According to DFT-r2SCAN, an O atom (neighbours Ga at 1.75 Å (which has 3 O), Zn at 1.98 Å (5 O), Zn at 2.01 Å (4 O); 3.06 Å from the defect) at an O vacancy (charge +2; the missing O was bonded to 2 Ga and 1 Zn; nearest metals Ga at 2.3 Å, Ga at 2.8 Å, Zn at 3.4 Å and In at 4.0 Å) in low-density amorphous InGaZnO₄ (5.24 g/cm³) (remark: not checked against measurements; a learned potential made the glass; without the cell's charged background, about 0.2 eV higher per unit of positive charge; with the core hole its sign may differ) has an initial-state O 1s binding energy relative to the average for oxygen in the defect-free film of -0.07 eV and an O 1s binding energy shift without final-state effects, relative to the same atom in the absence of the defect of 0.87 eV.